Calculated properties

| compound | case | functional | remark | minimum interatomic distance between O of the adsorbed molecule and Mo of the substrate surface [Å] | Mo height of the precursor above the pristine layer's top heavy atom [Å] | adsorbate net charge from Bader analysis [e] |
|---|---|---|---|---|---|---|
| clean Mo(110) | bis(acetylacetonato)dioxomolybdenum adsorbed on a full inhibitor layer of (dimethylamino)trimethylsilane (bound by SiMe3(NMe2) → SiC5H14N* + ½ H2; 2.0 per nm²), surface cell area 1.54 nm² | r²SCAN+rVV10 | the inhibitors move aside, over an unknown barrier | 2.06 | -2.1 | -2.18 |